With optB88-vdW//rev-vdW-DF2, we obtain for the CH3C adlayer on the Al-terminated Ni2Al3(10-11) surface (cell cross-section 1.21 nm^2) (remark: not checked against measurements) an E_f per adsorbate at 0.8 nm⁻² (average, referenced to CH4(g) and H2(g)) of 0.88 eV, an E_f per adsorbate at 4.1 nm⁻² (average, referenced to CH4(g) and H2(g)) of 1.05 eV, an E_f per adsorbate at 5.0 nm⁻² (average, referenced to CH4(g) and H2(g)) of 1.28 eV, an E_f per adsorbate at 5.8 nm⁻² (average, referenced to CH4(g) and H2(g)) of 1.45 eV and an E_f per adsorbate at 8.3 nm⁻² (average, referenced to CH4(g) and H2(g)) of 1.87 eV.